Simulation summary

Calculations on Rb2PdBr2Cl2 in Cmmm with r2SCAN+SOC yield a spin-splitting energy ΔE (VB) of 0.00 meV, a valence-band spin-splitting coefficient α of 0.00 eV Å, a magnitude of the conduction-band spin splitting of 0.00 meV and a spin-splitting parameter α of the conduction band of 0.00 eV Å.
Calculations on BaPd₄In₂Sn in R-3m, rhombohedral with r2SCAN yield a D(E_F) of 0.50 per eV per atom.
With r2SCAN, we obtain for Y₃Mg₂Au₃Sn in Amm2, orthorhombic a D(E_F) of 0.47 per eV per atom.
Calculations on Y₄UAs₅ in I4/m, tetragonal with r2SCAN yield a calculated band gap with SOC of 0.00 eV.